Al4 Ga1 P4 Sb1 (space group Cm, monoclinic) by DFT-HSE06 -> calculated widest gap near the Fermi level 0.625 eV, calculated gap between filled and empty levels 0.625 eV